Computed values

Calculations on Hf2Pd2Te7Cl in P-3m1 (middle pair) with hybrid DFT (HSE06) (remark: doubtful: it includes the strain energy of another functional's geometry) yield a pair interaction energy (negative = attractive) of 1.317 eV.
With hybrid DFT (HSE06), we obtain for YMg7C8N16 in C2/m (middle pair) (remark: doubtful: it includes the strain energy of another functional's geometry) a pair interaction energy (negative = attractive) of -2.435 eV.
Calculations on Al4GaB7P12 in Cm (close pair) with hybrid DFT (HSE06) (remark: doubtful: the reference from which the result counts may be unsound) yield a pair interaction energy (negative = attractive) of -0.492 eV.
With r2SCAN+rVV10, we obtain for ZrSc7Pt4Zn2 in Cm (middle pair) (remark: doubtful: it includes the strain energy of another functional's geometry) a pair interaction energy (negative = attractive) of -0.133 eV.
Calculations on Y7AuO12 in C2/c (far pair) with PET-OMat-S (machine-learned potential) yield a pair interaction energy (negative = attractive) of 0.014 eV.
Calculations on Mg5CrSi6O18 in Ima2 (far pair) with r2SCAN+rVV10 (remark: doubtful: it includes the strain energy of another functional's geometry) yield a pair interaction energy (negative = attractive) of -0.025 eV.
Calculations on IrPt5Pd4Si5 in C2 (middle pair) with DFT (r2SCAN) (remark: doubtful: the cells may differ in a second way, such as a distortion that only some of them made, so their differences needn't come from the stated change) yield a pair interaction energy (negative = attractive) of 0.061 eV.
With vdW-DF, we obtain for LuCd8S9 in Cm (middle pair) (remark: doubtful: it includes the strain energy of another functional's geometry) a pair interaction energy (negative = attractive) of 0.352 eV.
With HSE06+D3(BJ), we obtain for TiSn3SAsSe6 in Cm (far pair) (remark: doubtful: it includes the strain energy of another functional's geometry) a pair interaction energy (negative = attractive) of 0.079 eV.
With rVV10, we obtain for Ga10Al6PSe13S2 in Pm (close pair) (remark: doubtful) a pair interaction energy (negative = attractive) of -0.181 eV.
With CHGNet 0.3.0 (machine-learned potential), we obtain for Ti4TaW13 in Cm (middle pair) (remark: doubtful: the cells may differ in a second way, such as a distortion that only some of them made, so their differences needn't come from the stated change) a pair interaction energy (negative = attractive) of 0.111 eV.
With DFT (r2SCAN), we obtain for HfIn7Bi8 in Imm2 (middle pair) (remark: doubtful: it includes the strain energy of another functional's geometry) a pair interaction energy (negative = attractive) of -0.234 eV.